Computed values

At the PBEsol level, the neutral Ba vacancy in melilite-type Ba2FeGe2O7 (48-atom cell) shows a total spin moment m_s of the cell of 18 μB and a largest atomic spin magnetic moment of 3.552 μB.
At the r2SCAN level, a neutral Cd-on-Ga antisite in CdGa2SiO6 in P-3m1, No. 164 (40-atom cell) (remark: doubtful) shows a total spin moment m_s of the cell of 1 μB.
At the r2SCAN+D4 level, the neutral P vacancy in Ga3BN3P in P3m1, No. 156 (32-atom cell) shows a total spin moment m_s of the cell of 1 μB and a largest atomic spin magnetic moment of 0.152 μB.
According to HSE06, a neutral native Hg interstitial in ordered Cd0.125Hg0.5Zn0.375Te in Cmm2, No. 35 (32-atom cell) (remark: doubtful) has a total spin moment m_s of the cell of 0.250 μB and a largest atomic spin magnetic moment of 0.074 μB.
According to r2SCAN, a neutral F vacancy (site 8 of 10) in CrZnSF5 in P1 (32-atom cell) has a total spin moment m_s of the cell of 13 μB and a largest atomic spin magnetic moment of 2.576 μB.
At the rVV10 level, the neutral Cl vacancy (next to 1 Mg and 2 Mn) in MgMn2Cl6 in C2/m, No. 12 (36-atom cell) (remark: not the ground state) shows a total spin moment m_s of the cell of 39 μB and a largest atomic spin magnetic moment of 4.424 μB.
According to r2SCAN, P replacing Te in Ag2ZnSnS3Te in P1, No. 1 (1 in 4) has a total spin moment m_s of the cell of 0.996 μB and a largest atomic spin magnetic moment of 0.258 μB.
According to PBEsol, F replacing O in SrLa2RuO6 in R-3, No. 148 (1 in 24) has a total spin moment m_s of the cell of 7 μB and a largest atomic spin magnetic moment of 1.153 μB.
According to LDA, Cd replacing Ga (site 2 of 4) in ordered GaSe0.75S0.25 in P-6m2, No. 187 (3.12% Cd) (remark: doubtful) has a total spin moment m_s of the cell of 0.000 μB and a largest atomic spin magnetic moment of 0.000 μB.
According to r2SCAN, O substituting for Cl (4-fold site) in KCdCl3 in Imma (1 in 18) has a total spin moment m_s of the cell of 1 μB and a largest atomic spin magnetic moment of 0.899 μB.
According to HISS, Cu replacing Co in NaGdCoWO6 in P21, No. 4 (1 in 4) has a total spin moment m_s of the cell of 38 μB and a largest atomic spin magnetic moment of 6.934 μB.
At the r2SCAN level, Sn replacing Se in zincblende zinc(II) selenide (1 in 16) shows a total spin moment m_s of the cell of 2 μB and a largest atomic spin magnetic moment of 0.399 μB.
According to r2SCAN+rVV10, P replacing O (site 3 of 3) in NaCr3O8 in C2/m, No. 12 (1 in 24) has a total spin moment m_s of the cell of 10 μB and a largest atomic spin magnetic moment of 2.401 μB.
At the r2SCAN+rVV10 level, Nb replacing In in delafossite copper indium oxide in R-3m, No. 166 (25% Nb) (remark: doubtful: the moment doesn't fit the electron count, so bands are partly filled on this k-mesh) shows a total spin moment m_s of the cell of 1.703 μB and a largest atomic spin magnetic moment of 1.191 μB.
At the rVV10 level, the neutral Mo vacancy (site 2 of 3) in TiMo3Se4Te4 in P3m1, No. 156 (36-atom cell) (remark: doubtful) shows a total spin moment m_s of the cell of 0.367 μB and a largest atomic spin magnetic moment of 0.082 μB.
According to PBEsol, vanadium replacing Ti in a sheet of TiS2I2 (1 in 8) has a total spin moment m_s of the cell of 1 μB and a largest atomic spin magnetic moment of 0.792 μB.
At the mTASK level, P replacing Se in TeOSe in P21/m, No. 11 (1 in 8) shows a total spin moment m_s of the cell of 0.997 μB and a largest atomic spin magnetic moment of 0.405 μB.
At the PBEsol level, neutral interstitial Cu in In2PbBr6 in R3, No. 146 (36-atom cell) shows a total spin moment m_s of the cell of 0.998 μB and a largest atomic spin magnetic moment of 0.310 μB.
At the r2SCAN level, the neutral As vacancy (next to 1 B) in Ga3B2As5 in Imm2, No. 44 (50-atom cell) shows a total spin moment m_s of the cell of 1 μB and a largest atomic spin magnetic moment of 0.195 μB.
At the rVV10 level, the neutral Al vacancy in zincblende aluminum arsenide in F-43m, No. 216 (54-atom cell) (remark: doubtful: the moment doesn't fit the electron count, so bands are partly filled on this k-mesh) shows a total spin moment m_s of the cell of 1.248 μB and a largest atomic spin magnetic moment of 0.108 μB.
According to r2SCAN, Cr substituting for Sn in La2Sn2O7 in Fd-3m (1 in 8) has a total spin moment m_s of the cell of 2 μB and a largest atomic spin magnetic moment of 1.846 μB.
At the r2SCAN level, vanadium replacing Mo in La2MoO6 in P21/c, No. 14 (1 in 4) shows a total spin moment m_s of the cell of 1 μB and a largest atomic spin magnetic moment of 0.284 μB.
At the PBEsol level, Pt substituting for Au (site 2 of 2) in CsAuF4 in C2/m (1 in 4) (remark: doubtful: it relaxed to a cell whose proportions differ from the given one's by over 8%) shows a total spin moment m_s of the cell of 1 μB and a largest atomic spin magnetic moment of 0.531 μB.
At the rVV10 level, Bi replacing Mo in ε-molybdenum(VI) oxide (25% Bi) shows a total spin moment m_s of the cell of 1 μB.
At the r2SCAN level, S replacing Te (site 6 of 7) in Mo3VSeTe7 in P3m1, No. 156 (1 in 21) shows a total spin moment m_s of the cell of 3.047 μB and a largest atomic spin magnetic moment of 1.143 μB.
According to WC, the neutral As vacancy (next to 4 Al) in ordered Ga0.25Al0.75As0.5P0.5 in Pm, No. 6 (32-atom cell) has a total spin moment m_s of the cell of 0.926 μB and a largest atomic spin magnetic moment of 0.051 μB.
At the PBEsol level, Mn replacing Li in layered lithium niobite (25% Mn) shows a total spin moment m_s of the cell of 3.901 μB and a largest atomic spin magnetic moment of 3.279 μB.
At the AM05 level, Cr replacing Co in CoPtF6 in P-31c, No. 163 (25% Cr) shows a total spin moment m_s of the cell of 11 μB and a largest atomic spin magnetic moment of 2.635 μB.
At the AK13 level, Sb substituting for Pb (site 1 of 3) in SrPb3Ti4O12 in Amm2 (1 in 6) shows a total spin moment m_s of the cell of 0.992 μB and a largest atomic spin magnetic moment of 0.255 μB.
At the r2SCAN level, a neutral Sc vacancy (site 2 of 4) in Sc5Al3N8 in P-4 (32-atom cell) shows a total spin moment m_s of the cell of 1 μB and a largest atomic spin magnetic moment of 0.184 μB.
At the TASK level, Pb replacing vanadium in Ca3VN3 in Cmcm, No. 63 (1 in 4) shows a total spin moment m_s of the cell of 1 μB and a largest atomic spin magnetic moment of 0.904 μB.
At the vdW-DF-cx level, a neutral Mn-on-Tl antisite in Tl2CdMnF6 in Fm-3m, No. 225 (30-atom cell) shows a total spin moment m_s of the cell of 19 μB and a largest atomic spin magnetic moment of 4.556 μB.